Calculated properties

Within DFT (PBEsol), CaTe (P6_3/mmc) is found to have a density of 3.618 g/cm³, a mean distance to the nearest neighbour of 3.083 Å, a lattice constant a of 5.340 Å, a lattice constant c of 6.233 Å and a mean distance from the Ca site to its 4 nearest neighbours of 3.091 Å. When CaTe (B1, Fm-3m) is measured, the density is 4.33 g/cm³.
Within WC, TlSe-type InKS2 is found to have an electron effective mass of 0.29 electron masses.
RuCaO3 (Cmcm) was studied in DFT (PBEsol), where its bulk modulus equals 178 GPa.
PtPdAuIn (Pmm2) was studied in DFT (PBE), where its lattice constant a equals 3.033 Å, its lattice constant b equals 3.828 Å, its lattice constant c equals 5.937 Å, its density equals 14.78 g/cm³, its mean distance to the nearest neighbour equals 2.849 Å and its shortest distance from Pd to its first shell of neighbours equals 2.852 Å.
NbZrO4 (P2_1/m) (6 GPa) was studied in r2SCAN meta-GGA, where its volume equals 10.6 Å³ per atom.
AlCuSSe (Cc) was studied in PET-MAD-S 1.6+D3(BJ) (machine-learned potential), where its volume equals 19.6 Å³ per atom.
Ga2CS (P3m1) (+3% biaxial strain in the (0001) plane, other dimensions held) was studied in DFT (PBE), where its lowest optical phonon at the zone centre (negative if imaginary) equals 99.50 cm⁻¹.
Within r2SCAN meta-GGA, ordered NiGe0.125Si0.875 (Pm) (uniaxial ε_[100] = +4.5%, ε⊥ = 0) (remark: doubtful) is found to have an energy relative to the unstrained cell of 20.91 meV/atom.